Task: estimate the DFT (PBEsol) result for Nb_In in indium(III) antimonide-I (1 out of 16) (remark: doubtful: the moment doesn't fit the electron count, so bands are partly filled on this k-mesh).
Answer: calculated HOMO-LUMO energy gap ΔE_HL 0.000 eV

Q: What does hybrid DFT (HSE06) give for orthorhombic LaYSi2 (Amm2)?
A: The near-Fermi-level density of states (DOS, window half-width ≈ 0.4 eV) is 0.534 states/eV per atom, the G_VRH is 56.37 GPa, the Hill-averaged Young's modulus is 136.6 GPa, the highest Γ-point phonon frequency of the simulation cell is 345.5 cm^-1, the formation energy referenced to the Cmcm phases of LaSi and YSi is 36.63 meV atom⁻¹ and the polycrystalline Poisson's ratio ν (Hill average) is 0.212.

Q: What does DFT (r2SCAN) give for trigonal Mg2ScPd2 (P-3m1)?
A: The lattice parameter a is 4.522 Å and the c-axis lattice parameter is 5.496 Å.

Q: What does DFT (PBEsol) give for the (001) surface of Ta2Mn (I4/mmm) (19.3 Å film)?
A: The near-Fermi-level density of states (DOS, window half-width ≈ 0.2 eV) is 0.733 states/eV per atom.